First-principles data

| Crystal | System | Functional | Remark | Result |
|---|---|---|---|---|
| N_O in a-InGaZnO4 | Fermi level at the conduction band edge, reference states ½N2 and ½O2, oxygen site with original nearest neighbors Zn (1.96 Å) and In (2.03, 2.08 Å) | DD-PBE0 | a learned potential made the glass; not checked against measurements, and a related check on crystals missed; one site in one model | formation energy in charge state +1 6.26 eV; formation energy in charge state -1 3.84 eV |
| N_O in amorphous In-Ga oxide (In:Ga = 2:1) | O site, originally CN = 4 with r(O–Ga) = 1.87, 1.89 Å and r(O–In) = 2.41, 2.47 Å, EC − EF = 0, w.r.t. ½N2 and ½O2 | HSE06 | a learned potential made the glass; not checked against measurements, and a related check on crystals missed; a single hole may be bound too weakly; one site in one model; a lower form of another sort isn't counted | formation energy in charge state 0 4.71 eV |
| Rh self-adatom on fcc Rh(111) | supercell enlarged to 150 sites, unreconstructed | RPBE | not checked against measurements | formation energy referenced to the bulk 1.28 eV |
| CNH2 on Si-terminated RhSi(011) (MnP prototype, axes b < a < c) | - | r²SCAN+rVV10//rev-vdW-DF2 | the same calculation in rev-vdW-DF2 missed its lab check | formation energy taking CH4(g), NH3(g) and H2(g) as reference states 2.17 eV |
| Ru(cyclo-CH2CHCHCHCHCH)(C6H6)(ads) on Ru(10-15) | - | RPBE//rev-vdW-DF2 | the same calculation in rev-vdW-DF2 missed its lab check | formation energy, ΔE_form, using solid Ru, CH4 gas and H2 gas as references 12.78 eV |
| N on O's site in amorphous In-Ga-Zn oxide (In:Ga:Zn = 3:2:1) | at an O site originally bonded to Ga at 1.85 Å, Ga at 1.97 Å, In at 2.25 Å, In at 2.63 Å, Fermi level at the conduction band minimum, against ½N2 and ½O2 | DD-PBE0 | a learned potential made the glass; not checked against measurements, and a related check on crystals missed; one site in one model; includes a lasting rearrangement of the glass | formation energy in charge state -1 2.95 eV |
| CCHCHCHC adsorbed on Al/Ir-terminated IrAl(110) | - | rev-vdW-DF2 | this method missed its lab check | reaction energy of formation from gaseous CH4 and gaseous H2 5.67 eV |
| Ti(HN(CH3)2)CpN adsorbed on N/Ti-terminated TiN(100) | - | RPBE//rev-vdW-DF2 | the same calculation in rev-vdW-DF2 missed its lab check | formation energy (reference phases: Ti(s), CH4(g), NH3(g), H2(g)) 8.09 eV |
| MoCpN adsorbed on Mo(110) | - | optB88-vdW//rev-vdW-DF2 | the same calculation in rev-vdW-DF2 missed its lab check | formation energy (reference phases: Mo(s), CH4(g), NH3(g), H2(g)) 3.32 eV |
| Cl on O's site in amorphous Ga2O3 | at an O site originally bonded to Ga at 1.79 Å, Ga at 1.86 Å, Ga at 1.98 Å, Fermi level at the conduction band minimum, against ½Cl2 and ½O2 | HSE06 (relaxed in HSE06) | a learned potential made the glass; not checked against measurements; one site in one model | formation energy in charge state +1 3.72 eV |
| CH3NC(CH3)(O)NCH3 adsorbate on Cu(111) | - | optB88-vdW//rev-vdW-DF2 | the same calculation in rev-vdW-DF2 missed its lab check | ΔE_form (ref. CH4(g), NH3(g), H2O(g), H2(g)) 5.43 eV |
| MoNI2 adsorbed on Mo/N-terminated β-Mo2N(001) | - | RPBE//rev-vdW-DF2 | the same calculation in rev-vdW-DF2 missed its lab check; some starts fell apart, so it may be short-lived | formation energy (reference phases: Mo(s), HI(g), NH3(g), H2(g)) -1.94 eV |
| interstitial Cl in amorphous In-Ga-Zn oxide (In:Ga:Zn = 3:1:1) | at a site where it rests at charge -1 as a chloride ion, with Cl bonded to In at 2.62 Å, In at 2.80 Å, Fermi level at the conduction band minimum, against ½Cl2 | HSE06 (relaxed in HSE06) | a learned potential made the glass; not checked against measurements; one site in one model | formation energy in charge state -1 -0.39 eV |
| CH3CH on δ-Ni2Si(100), Ni-terminated, in the b < a < c axis setting | - | r²SCAN+rVV10//rev-vdW-DF2 | the same calculation in rev-vdW-DF2 missed its lab check | reaction energy of formation from gaseous CH4 and gaseous H2 1.65 eV |
| CCC* on Al/Sc-terminated Al3Sc(111) | - | rev-vdW-DF2 | this method missed its lab check | reaction energy of formation from gaseous CH4 and gaseous H2 5.00 eV |
| H interstitial in amorphous In-Ga-Zn-O (In:Ga:Zn = 1:4:1) | mean over 3 sites with 1 In around the site, Fermi level at the conduction band minimum, against ½H2 | HSE06 | a learned potential made the glass; not checked against measurements | ΔEf for q = -1, considering only hydridic H for q = -1 1.20 eV |